Calculated properties

Task: estimate the rVV10 result for monoclinic Cu7AgS4 (Cm, monoclinic) (remark: doubtful).
Answer: average bond length from Cu to its 6 closest atoms 2.511 Å

Task: estimate the r²SCAN result for monoclinic Zr4CuPd3Al4 (P2/m, monoclinic).
Answer: average bond length from Cu to its 6 closest atoms 2.611 Å and average bond length from Pd to its 6 closest atoms 2.625 Å